Calculated properties

We ran GFN1-xTB (tight binding) on SnGe in P63mc (at 6 GPa) and found that its H − HZB is 19.38 meV atom⁻¹. When NbC in P63/mmc (at 10 GPa) is calculated with PET-OMat-S (machine-learned potential), the H − HZB is -462.1 meV atom⁻¹. When wurtzite silicon carbide (at 10 GPa) is calculated with Vashishta (force field), the H − HZB is 8.76 meV atom⁻¹. When wurtzite manganese telluride in P6₃mc (at 3 GPa) is calculated with PET-OMat-S (machine-learned potential), the H − HZB is -5.02 meV atom⁻¹.